Simulation summary

amorphous InGaZnO₄ cooled from the melt at 270 K/ps, Zn atom (bonded to 5 O; 2.51 Å from the defect) at interstitial H (charge +1; as a hydroxyl; nearest metals Zn at 2.4 Å, Zn at 2.5 Å, Zn at 2.6 Å, Ga at 2.6 Å and In at 2.6 Å) | LAK on r2SCAN geometries (remark: such values missed their lab check; a learned potential made the glass) | ⁶⁷Zn C_Q 15.2 MHz